MgBeSn2P4 (I-4) by AMSET without the carriers' screening of phonons (r²SCAN's bands fitted to HSE06's, with spin-orbit coupling) → peak n-type thermoelectric power factor S²σ at 600 K along the most favorable axis, from AMSET 53.7 μW/(cm K²), electron conductivity σn at 600 K (10¹⁹ electrons/cm³, AMSET) 92 S/cm, μn from AMSET at 600 K and 10¹⁹ electrons/cm³ 57 cm²/Vs